GaAlAs₂:Cd (P-4m2, [Cd] = 3.4×10²⁰ cm⁻³, 3.12% of Al sites), ordered alloy, neutral dopants in a periodic supercell, undoped r2SCAN lattice parameters, -42m site symmetry | r²SCAN (remark: not checked against measurements) | average bond length around Cd 2.580 Å | displacement of the Cd atom from its ideal lattice site 0.00 Å | ⟨d_NN⟩ of the replaced atom in the pure host 2.454 Å